With r²SCAN + Boltzmann transport with a constant mean free path, we obtain for CsCl-type RhTi (r2SCAN structure) (remark: this method missed its lab check; the lattice has imaginary phonons at 295 K in one or more functionals) an ordinary weak-field Hall coefficient at 295 K (negative if electron-like) of -0.996 ×10⁻¹⁰ m³/C.
Calculations on AuNa2 (I4/mcm) (r2SCAN structure) with HSE06 + Boltzmann transport with a constant mean free path (remark: the same calculation in r2SCAN missed its lab check; a component's sign depends on the scattering that is assumed; so anisotropic that a polycrystal's value can lie far from the mean) yield an ordinary weak-field Hall coefficient at 295 K (negative if electron-like) (field along a) of -2.02 ×10⁻¹⁰ m³/C, an ordinary weak-field Hall coefficient at 295 K (negative if electron-like) (field along c) of -1.16 ×10⁻¹⁰ m³/C and an ordinary weak-field Hall coefficient at 295 K (negative if electron-like) (averaged over directions) of -1.73 ×10⁻¹⁰ m³/C.
With LAK + Boltzmann transport with a constant relaxation time, we obtain for La4C2Cl5 (Immm) (r2SCAN structure, axes a < b < c) (remark: the same calculation in r2SCAN missed its lab check on Hall coefficients for a constant mean free path; without dispersion, so weakly bound layers or chains may lie too far apart; a component's sign depends on the scattering that is assumed; may not be converged; so anisotropic that a polycrystal's value can lie far from the mean; numerically unsure, as it hardly conducts in one direction) an ordinary weak-field Hall coefficient at 295 K (negative if electron-like) (field along a) of -41.5 ×10⁻¹⁰ m³/C, an ordinary weak-field Hall coefficient at 295 K (negative if electron-like) (field along b) of -21.2 ×10⁻¹⁰ m³/C, an ordinary weak-field Hall coefficient at 295 K (negative if electron-like) (field along c) of -20.4 ×10⁻¹⁰ m³/C and an ordinary weak-field Hall coefficient at 295 K (negative if electron-like) (averaged over directions) of -27.7 ×10⁻¹⁰ m³/C.
Calculations on CoYSi2 (Cmcm) (r2SCAN structure, axes c < a < b) with r²SCAN + spin-orbit coupling + Boltzmann transport with a constant relaxation time (remark: the same calculation in r2SCAN missed its lab check on Hall coefficients for a constant mean free path; so anisotropic that a polycrystal's value can lie far from the mean) yield an ordinary weak-field Hall coefficient at 295 K (negative if electron-like) (field along a) of 2.43 ×10⁻¹⁰ m³/C, an ordinary weak-field Hall coefficient at 295 K (negative if electron-like) (field along b) of 0.615 ×10⁻¹⁰ m³/C, an ordinary weak-field Hall coefficient at 295 K (negative if electron-like) (field along c) of 1.40 ×10⁻¹⁰ m³/C and an ordinary weak-field Hall coefficient at 295 K (negative if electron-like) (averaged over directions) of 1.48 ×10⁻¹⁰ m³/C.